Formula; System; Theory; Remark; Result
a-InGaZnO4 (cooling rate 270 K/ps); "Zn atom (bonded to 4 O; 3.88 Å from the defect) at an O vacancy with one H 3.0 Å away (charge -1; as H on metal; the missing O was bonded to 1 In, 1 Ga and 1 Zn; the metals nearest to the vacant site are Zn at 1.6 Å, In at 2.0 Å, Ga at 2.5 Å, Zn at 3.1 Å and Zn at 3.5 Å)"; LAK on r²SCAN geometries; "such values missed their lab check; a learned potential made the glass; it may ionize in a larger cell; metals trap two of the electrons, and in HSE06 such forms are almost never as stable as charge +1; includes a lasting rearrangement of the glass; the sign means little, as η is near 1"; ⁶⁷Zn quadrupole coupling constant (C_Q) 30.0 MHz
amorphous Ga-Zn oxide (Ga:Zn = 2:1); Zn atom (bonded to 4 O at 1.94 to 2.27 Å), defect-free, quenched sample 5; r²SCAN with semicore states; "such values missed their lab check; a learned potential made the glass; the sign means little, as η is near 1"; ⁶⁷Zn quadrupole coupling constant (C_Q) -23.5 MHz
amorphous Ga-Zn oxide (Ga:Zn = 1:5); "Zn atom (bonded to 4 O; 3.60 Å from the defect) at an O vacancy holding one H (charge +1; as H on metal; the missing O was bonded to 1 Ga and 2 Zn; nearest metals Zn at 1.7 Å, Zn at 1.8 Å, Ga at 2.9 Å, Zn at 3.0 Å and Zn at 3.5 Å)"; LAK on r²SCAN geometries; "such values missed their lab check; a learned potential made the glass"; ⁶⁷Zn quadrupole coupling constant (C_Q) 22.4 MHz
amorphous multicomponent oxide with In, Ga and Zn cations in a mole ratio of 2:1:1; "Zn atom (bonded to 6 O; 2.72 Å from the defect) at interstitial H (charge +1; as a hydroxyl; nearest metals Zn at 2.5 Å, In at 2.6 Å, Zn at 2.7 Å, Ga at 2.9 Å and Zn at 2.9 Å)"; r²SCAN; "such values missed their lab check; a learned potential made the glass; includes a lasting rearrangement of the glass"; "⁶⁷Zn quadrupole coupling constant (C_Q) -10.1 MHz; ηQ 0.63"
amorphous In-Zn oxide (In:Zn = 2:1); Zn atom (bonded to 4 O at 1.94 to 2.01 Å), defect-free, quenched sample 6; LAK on r²SCAN geometries; "such values missed their lab check; a learned potential made the glass"; ⁶⁷Zn quadrupole coupling constant (C_Q) -8.5 MHz
non-crystalline Ga-Zn oxide of metal composition Ga:Zn = 1:1; "Zn atom (bonded to 4 O; 3.32 Å from the defect) at an O vacancy (charge 0; the missing O was bonded to 2 Ga and 1 Zn; nearest metals Ga at 1.2 Å, Ga at 1.7 Å, Zn at 2.7 Å, Ga at 3.1 Å and Zn at 3.3 Å)"; LAK on r²SCAN geometries; "such values missed their lab check; a learned potential made the glass"; ⁶⁷Zn quadrupole coupling constant (C_Q) 36.5 MHz
amorphous multicomponent oxide with In, Ga and Zn cations in a mole ratio of 3:2:1; "Zn atom (bonded to 4 O; to 5 O without the defect; 2.12 Å from the defect) at an O vacancy holding one H (charge +1; as H on metal; the missing O was bonded to 2 In, 1 Ga and 1 Zn; nearest metals Ga at 1.8 Å, Zn at 2.1 Å, In at 2.2 Å, In at 2.5 Å and In at 3.4 Å)"; LAK on r²SCAN geometries; "such values missed their lab check; a learned potential made the glass"; ⁶⁷Zn quadrupole coupling constant (C_Q) 18.3 MHz
amorphous In-Zn oxide (In:Zn = 1:2); "Zn atom (bonded to 4 O; 3.42 Å from the defect) (the higher in coupling of 2 such) at an O vacancy holding one H (charge -1; as H on metal; the missing O was bonded to 4 Zn; nearest metals Zn at 1.8 Å, Zn at 1.8 Å, Zn at 2.0 Å, Zn at 2.1 Å and Zn at 2.9 Å)"; r²SCAN; "such values missed their lab check; a learned potential made the glass; it may ionize in a larger cell; metals trap two of the electrons, and in HSE06 such forms are almost never as stable as charge +1"; "⁶⁷Zn quadrupole coupling constant (C_Q) 18.7 MHz; ηQ 0.67"
non-crystalline In-Zn oxide of metal composition In:Zn = 1:3; Zn atom (bonded to 4 O at 1.93 to 2.04 Å), pristine, quenched model 7; LAK on r²SCAN geometries; "such values missed their lab check; a learned potential made the glass"; ⁶⁷Zn quadrupole coupling constant (C_Q) 17.3 MHz
amorphous multicomponent oxide with In, Ga and Zn cations in a mole ratio of 5:1:6; Zn atom (bonded to 4 O at 1.95 to 2.01 Å), pristine, quenched model 5; LAK on r²SCAN geometries; "such values missed their lab check; a learned potential made the glass"; ⁶⁷Zn quadrupole coupling constant (C_Q) 11.5 MHz
non-crystalline Ga-Zn oxide of metal composition Ga:Zn = 5:1; "Zn atom (bonded to 4 O; 2.34 Å from the defect) at interstitial H (charge +1; as a hydroxyl; nearest metals Ga at 2.3 Å, Zn at 2.3 Å, Ga at 2.7 Å, Ga at 3.0 Å and Ga at 3.6 Å)"; HSE06 on r²SCAN geometries; "such values missed their lab check; a learned potential made the glass"; ⁶⁷Zn quadrupole coupling constant (C_Q) -16.8 MHz
non-crystalline In-Zn oxide of metal composition In:Zn = 1:5; "Zn atom (bonded to 4 O; 3.38 Å from the defect) at an O vacancy (charge +2; the missing O was bonded to 4 Zn; nearest metals Zn at 1.9 Å, Zn at 1.9 Å, Zn at 2.1 Å, Zn at 2.3 Å and Zn at 3.4 Å)"; r²SCAN; "such values missed their lab check; a learned potential made the glass; includes a lasting rearrangement of the glass"; "⁶⁷Zn quadrupole coupling constant (C_Q) 19.0 MHz; ηQ 0.29"